Simulation summary

vdW-DF2 gives Cu3HfMnZn (R3m) (remark: not the ground state) a magnetic moment of 0.4 μ_B/atom.
DFT-r2SCAN predicts that Al3Hf2MnTi (P6mm) (remark: doubtful) has a magnetic moment of 0.3 μ_B/atom.
HSE03 predicts that AgCuMn2O4 (P-6m2) (remark: not the ground state) has a magnetic moment of 1.0 μ_B/atom.
DFT-HSE06 predicts that CsCl-type CoTi ((110) biaxial strain, ε∥ = +3%, ε⊥ = 0) (remark: doubtful) has a magnetic moment of 0.5 μ_B/atom.